First-principles data

## Ti6Ni4InGa (I4/mmm)
r²SCAN results
DOS within ~0.4 eV of E_F: 0.998 states/eV per atom
frequency of the highest optical mode at Γ in the computed cell: 317.6 cm⁻¹
mixing energy relative to Ti3Ni2Ga and Ti3Ni2In in the P4/mmm structure: 10.59 meV per atom

## Ti3O (R-3c)
HSE results
DOS within ~0.4 eV of E_F: 0.397 states/eV per atom
frequency of the highest optical mode at Γ in the computed cell: 543.9 cm⁻¹

## ZnTi3N2 (P63/mmc, No. 194)
LDA results
DOS within ~0.4 eV of E_F: 0.479 states/eV per atom

## Co4ZrTaSi4 (Cmmm)
SCAN results
DOS within ~0.4 eV of E_F: 0.450 states/eV per atom
mixing energy relative to Co2ZrSi2 and Co2TaSi2 in the I4/mmm structure: 3.810 meV per atom

## Cu9Au2Pt (P-3m1, No. 164)
BLYP results
DOS within ~0.4 eV of E_F: 0.288 states/eV per atom

## Sn5Al3Pt4 (P-43m, No. 215)
GGA-PBEsol results
remark: doubtful
DOS within ~0.4 eV of E_F: 0.256 states/eV per atom
mixing energy relative to PtSn2 and PtAl2 in the Fm-3m structure: -1.582 meV per atom

## Sn2PdAg5 (I4/mmm, No. 139)
LDA results
DOS within ~0.4 eV of E_F: 0.337 states/eV per atom

## Ge3Sc2Se2Te4 (R3m, No. 160)
optPBE-vdW results
DOS within ~0.4 eV of E_F: 0.223 states/eV per atom

## Pb2W6GeP3 (Cmm2, No. 35)
r²SCAN results
DOS within ~0.4 eV of E_F: 0.528 states/eV per atom
frequency of the highest optical mode at Γ in the computed cell: 386.9 cm⁻¹
mixing energy relative to W2GeP and W2PbP in the P4mm structure: 56.23 meV per atom

## Au3V (R-3m, No. 166)
GGA-PBEsol results
DOS within ~0.4 eV of E_F: 1.011 states/eV per atom
spin polarization P close to the Fermi level: 54.18 %
highest spin moment of any atom: 2.638 Bohr magnetons

## Al4NiCuRh6 (I4/mmm, No. 139), -2.25% biaxial strain in the (100) plane
r²SCAN results
DOS within ~0.4 eV of E_F: 0.487 states/eV per atom
spin polarization P close to the Fermi level: -25.47 %
highest spin moment of any atom: 1.134 Bohr magnetons
E(ε) − E(0): 18.23 meV per atom
mean biaxial stress (tension positive): -10.50 GPa

## La3AsP (C2/m, No. 12)
GGA-PBEsol results
DOS within ~0.4 eV of E_F: 0.864 states/eV per atom
frequency of the highest optical mode at Γ in the computed cell: 258.4 cm⁻¹
mixing energy relative to La3P2 and La3As2 in the P-3m1 structure: 2.561 meV per atom